Relaxed structures from a DFT study of one Mg atom on free-standing monolayer 1H-MoSe2 with O in place of one Se of the upper face

They can include metastable forms and reference structures, such as a clean host or a free molecule. Learned potentials proposed many of the starting structures, and made any amorphous part.

A slab (MgMo27OSe53), relaxed in r2SCAN+rVV10:
82
Lattice="14.8664 8.5831 0 -14.8664 8.5831 0 0 0 17" pbc="T T F"
Se 14.861 8.581 6.111
Se -1.671 2.851 6.302
Se 1.659 2.85 6.304
Se 4.961 2.865 6.34
Se -0.004 5.719 6.334
Se 9.913 5.724 6.346
Se -11.569 8.596 6.304
Se 11.557 8.59 6.308
Se -0.004 11.428 6.335
Se 9.895 11.45 6.336
Se -1.65 14.298 6.307
Se 1.633 14.295 6.302
Se 4.95 14.304 6.334
Se -6.615 5.725 6.354
Se -3.313 5.714 6.35
Se 3.304 5.715 6.351
Se 6.609 5.724 6.359
Se -8.266 8.588 6.351
Se -4.961 8.582 6.36
Se -1.658 8.576 6.354
Se 1.65 8.576 6.354
Se 4.951 8.581 6.36
Se 8.257 8.587 6.35
Se -6.606 11.446 6.359
Se -3.303 11.442 6.35
Se 3.291 11.442 6.35
Se 6.597 11.443 6.355
Mo 1.557 0.9 7.895
Mo 13.301 9.481 7.888
Mo -0.006 15.363 7.887
Mo -3.308 3.786 7.987
Mo -0.004 3.784 7.965
Mo 3.295 3.788 7.99
Mo 6.604 3.813 8.012
Mo -8.277 6.679 8.005
Mo -4.96 6.67 8.014
Mo -1.654 6.659 8.004
Mo 1.645 6.66 8.005
Mo 4.95 6.669 8.015
Mo 8.269 6.681 8.01
Mo 11.587 6.691 7.987
Mo -9.939 9.544 7.99
Mo -6.616 9.537 8.015
Mo -3.305 9.537 8.013
Mo -0.004 9.531 8.008
Mo 3.296 9.537 8.014
Mo 6.606 9.537 8.014
Mo 9.928 9.55 7.979
Mo -4.947 12.405 8.01
Mo -1.632 12.407 7.978
Mo 1.623 12.41 7.986
Mo 4.939 12.406 8.004
Mo 8.252 12.399 8.008
Mo 3.274 15.272 7.966
O -0.001 0 8.99
Se -1.607 2.763 9.623
Se 1.604 2.768 9.618
Se -0.005 5.679 9.648
Se -11.668 8.59 9.618
Se 4.915 14.324 9.648
Se 1.588 14.395 9.623
Se 4.938 2.852 9.661
Se -6.622 5.724 9.666
Se -3.299 5.689 9.658
Se 3.29 5.692 9.66
Se 6.612 5.724 9.669
Se 9.936 5.738 9.658
Se -8.292 8.588 9.66
Se -4.96 8.581 9.672
Se -1.654 8.569 9.665
Se 1.645 8.57 9.666
Se 4.951 8.582 9.672
Se 8.286 8.594 9.66
Se 11.672 8.59 9.652
Se -6.603 11.449 9.669
Se 9.915 11.437 9.662
Se -3.281 11.464 9.659
Se -0.005 11.452 9.661
Se 3.277 11.466 9.658
Se 6.594 11.451 9.665
Se -1.592 14.398 9.652
Mg -0.474 16.882 10.889

A slab (MgMo27OSe53), relaxed in r2SCAN+rVV10:
82
Lattice="14.8664 8.5831 0 -14.8664 8.5831 0 0 0 17" pbc="T T F"
Se -0.001 0.017 6.112
Se -4.969 2.883 6.334
Se -1.66 2.874 6.307
Se 1.658 2.874 6.307
Se 4.967 2.883 6.334
Se -9.914 5.739 6.333
Se -3.308 5.734 6.349
Se -0.001 5.731 6.345
Se 3.306 5.734 6.349
Se 9.912 5.739 6.333
Se -11.564 8.617 6.301
Se -8.264 8.607 6.349
Se 8.262 8.607 6.349
Se 11.562 8.617 6.301
Se -0.001 11.449 6.339
Se -3.297 11.46 6.35
Se 3.295 11.46 6.35
Se -1.639 14.316 6.303
Se 1.637 14.316 6.303
Se -6.612 5.743 6.353
Se 6.61 5.743 6.353
Se -4.956 8.6 6.359
Se -1.653 8.592 6.357
Se 1.651 8.592 6.357
Se 4.954 8.6 6.359
Se -6.602 11.461 6.353
Se 6.6 11.461 6.353
Mo -1.561 0.919 7.887
Mo 1.559 0.919 7.887
Mo -0.001 15.379 7.895
Mo -6.612 3.832 8.007
Mo -3.307 3.804 7.977
Mo -0.001 3.798 7.987
Mo 3.305 3.804 7.977
Mo 6.61 3.832 8.007
Mo -11.589 6.706 7.965
Mo -8.275 6.697 8.002
Mo -4.957 6.688 8.012
Mo -1.652 6.676 8.009
Mo 1.65 6.676 8.009
Mo 4.955 6.688 8.012
Mo 8.272 6.697 8.002
Mo 11.587 6.706 7.965
Mo -9.936 9.567 7.985
Mo -6.612 9.555 8.012
Mo -3.301 9.556 8.014
Mo -0.001 9.552 8.011
Mo 3.299 9.556 8.014
Mo 6.61 9.555 8.012
Mo 9.933 9.567 7.985
Mo -4.945 12.423 8.003
Mo -1.634 12.43 7.989
Mo 1.631 12.43 7.989
Mo 4.943 12.423 8.003
O -0.001 0.013 8.99
Se -9.947 5.759 9.646
Se 9.945 5.759 9.646
Se -11.672 8.605 9.622
Se 11.67 8.605 9.622
Se -1.596 14.405 9.617
Se 1.593 14.405 9.617
Se -1.604 2.775 9.653
Se 1.601 2.775 9.653
Se -4.948 2.873 9.66
Se 4.946 2.873 9.66
Se -6.62 5.742 9.663
Se -3.3 5.705 9.658
Se -0.001 5.704 9.657
Se 3.298 5.705 9.658
Se 6.618 5.742 9.663
Se -8.291 8.607 9.657
Se -4.957 8.599 9.67
Se -1.652 8.589 9.668
Se 1.65 8.589 9.668
Se 4.955 8.599 9.67
Se 8.289 8.607 9.657
Se -6.6 11.468 9.665
Se -3.285 11.482 9.659
Se -0.001 11.475 9.66
Se 3.283 11.482 9.659
Se 6.598 11.468 9.665
Mg -0.001 0.569 10.888

A slab (MgMo27OSe53), relaxed in r2SCAN+rVV10:
82
Lattice="14.8664 8.5831 0 -14.8664 8.5831 0 0 0 17" pbc="T T F"
Mg -1.836 1.059 5.692
Se -14.847 8.572 7.644
Se -1.662 2.876 7.894
Se 1.679 2.857 7.919
Se -11.561 8.596 7.927
Se 11.544 8.583 7.894
Se -1.635 14.283 7.919
Se 1.641 14.297 7.927
Se -4.981 2.875 7.951
Se 4.967 2.867 7.974
Se -9.908 5.72 7.965
Se -6.615 5.729 7.988
Se -3.31 5.728 7.976
Se 0.006 5.732 7.963
Se 3.309 5.721 7.986
Se 6.607 5.724 7.992
Se -8.263 8.588 7.986
Se -4.958 8.585 7.999
Se -1.654 8.582 7.991
Se 1.654 8.583 7.993
Se 4.952 8.584 7.999
Se 8.251 8.585 7.975
Se -6.606 11.441 7.993
Se -3.301 11.439 7.986
Se 0 11.43 7.974
Se 3.297 11.443 7.986
Se 6.597 11.446 7.988
Se -4.961 14.294 7.963
Mo -1.556 0.898 9.466
Mo 1.546 0.898 9.508
Mo -0.005 15.377 9.508
Mo -6.614 3.818 9.641
Mo -3.305 3.788 9.606
Mo 0.011 3.785 9.585
Mo 3.3 3.793 9.623
Mo 6.608 3.815 9.647
Mo -11.588 6.69 9.586
Mo -8.275 6.681 9.64
Mo -4.958 6.671 9.647
Mo -1.649 6.66 9.634
Mo 1.651 6.666 9.641
Mo 8.273 6.68 9.634
Mo -9.937 9.543 9.623
Mo 0 9.535 9.647
Mo 6.61 9.54 9.647
Mo 9.932 9.55 9.606
Mo -4.948 12.402 9.641
Mo -1.635 12.411 9.623
Mo 1.633 12.416 9.623
Mo 4.943 12.408 9.64
Mo -3.272 15.263 9.585
Mo 4.955 6.672 9.652
Mo -6.615 9.537 9.653
Mo -3.301 9.539 9.652
Mo 3.299 9.542 9.653
O -0.015 0.008 10.504
Se -1.613 2.752 11.208
Se 1.606 2.766 11.229
Se -11.675 8.597 11.23
Se 11.675 8.603 11.208
Se -1.593 14.392 11.23
Se 1.583 14.395 11.23
Se -4.939 2.851 11.278
Se 4.939 2.852 11.293
Se -9.955 5.747 11.28
Se -6.619 5.724 11.301
Se -3.294 5.683 11.285
Se 0 5.671 11.275
Se 3.293 5.693 11.297
Se 6.621 5.727 11.302
Se 9.955 5.747 11.275
Se -8.294 8.588 11.297
Se -4.957 8.58 11.308
Se -1.65 8.567 11.302
Se 1.648 8.574 11.306
Se 4.957 8.585 11.308
Se 8.297 8.594 11.285
Se -6.602 11.451 11.306
Se -3.284 11.467 11.297
Se -0.001 11.462 11.293
Se 3.281 11.471 11.297
Se 6.6 11.453 11.3

A slab (MgMo27OSe53), relaxed in r2SCAN+rVV10:
82
Lattice="14.8664 8.5831 0 -14.8664 8.5831 0 0 0 17" pbc="T T F"
Mg -0.001 2.162 5.659
Se -0.001 17.139 7.686
Se -1.685 2.856 7.928
Se 1.683 2.856 7.928
Se -11.554 8.582 7.942
Se 11.552 8.582 7.942
Se -6.613 5.723 8.024
Se -3.32 5.722 8.009
Se -0.001 5.737 7.97
Se 3.318 5.722 8.009
Se 6.611 5.723 8.025
Se -8.261 8.584 8.016
Se -4.96 8.583 8.031
Se -1.658 8.581 8.02
Se 1.656 8.581 8.02
Se 4.957 8.583 8.031
Se 8.259 8.584 8.016
Se -6.604 11.44 8.025
Se -3.3 11.44 8.019
Se -0.001 11.429 8.008
Se 3.298 11.44 8.019
Se 6.601 11.44 8.025
Se -9.895 11.451 8.002
Se 9.893 11.451 8.002
Se -4.96 14.295 7.998
Se -1.633 14.289 7.967
Se 1.631 14.289 7.967
Se 4.958 14.295 7.998
Mo -1.546 0.894 9.506
Mo 1.544 0.894 9.506
Mo -0.001 3.78 9.577
Mo -9.94 9.542 9.647
Mo 9.938 9.542 9.647
Mo -3.278 15.265 9.617
Mo 3.276 15.265 9.617
Mo -0.001 15.372 9.567
Mo -3.305 3.796 9.66
Mo 3.303 3.797 9.66
Mo -8.276 6.677 9.672
Mo -4.959 6.67 9.683
Mo -1.655 6.657 9.66
Mo 1.653 6.657 9.66
Mo 4.957 6.67 9.683
Mo 8.273 6.677 9.672
Mo -6.616 9.536 9.684
Mo -3.303 9.537 9.684
Mo -0.001 9.53 9.675
Mo 3.3 9.537 9.684
Mo 6.614 9.536 9.684
Mo -8.257 12.396 9.679
Mo -4.947 12.403 9.675
Mo -1.636 12.408 9.659
Mo 1.634 12.408 9.659
Mo 4.944 12.403 9.675
Mo 8.255 12.396 9.679
O -0.001 0.003 10.541
Se -1.598 2.76 11.241
Se 1.596 2.76 11.241
Se -11.684 8.598 11.246
Se 11.682 8.598 11.246
Se -6.621 5.723 11.336
Se -3.294 5.693 11.325
Se -0.001 5.656 11.286
Se 3.291 5.693 11.325
Se 6.619 5.723 11.336
Se -8.3 8.588 11.325
Se -4.959 8.581 11.341
Se -1.649 8.562 11.329
Se 1.647 8.562 11.329
Se 4.957 8.581 11.341
Se 8.298 8.588 11.325
Se -9.929 11.432 11.323
Se -6.602 11.449 11.338
Se 6.6 11.449 11.338
Se 9.927 11.431 11.322
Se -3.285 11.462 11.331
Se -0.001 11.453 11.326
Se 3.283 11.462 11.331
Se -4.913 14.327 11.312
Se 4.911 14.327 11.312
Se -1.596 14.384 11.273
Se 1.594 14.383 11.273
